## rhombohedral Sc-Cu-Al compound Sc2CuAl3 (space group R-3m, No. 166), partner: Al(111), face: (0 0 1)
r2SCAN results
work of adhesion at the interface with Al(111) calculated with the r2SCAN functional: 2.99 J m-2

## monoclinic Y2Fe2C3 (yttrium iron carbide) (space group C2/m, No. 12)
r2SCAN results
work of adhesion at the interface with Al(111) calculated with the r2SCAN functional: 1.64 J m-2
specific interfacial energy in contact with aluminum (111) using the r2SCAN functional: 0.70 J m-2
ratio of work of adhesion to work of cohesion for the interface with Al(111) (DFT-r2SCAN): 0.871

## Y2ZrN3 (space group P-3m1)
r2SCAN results
work of adhesion at the interface with Al(111) calculated with the r2SCAN functional: 1.09 J m-2
specific interfacial energy in contact with aluminum (111) using the r2SCAN functional: 1.13 J m-2
ratio of work of adhesion to work of cohesion for the interface with Al(111) (DFT-r2SCAN): 0.58

## CaCd2 (space group Imma)
r2SCAN results
work of adhesion at the interface with Al(111) calculated with the r2SCAN functional: 1.17 J m-2
specific interfacial energy in contact with aluminum (111) using the r2SCAN functional: 0.39 J m-2
ratio of work of adhesion to work of cohesion for the interface with Al(111) (DFT-r2SCAN): 0.619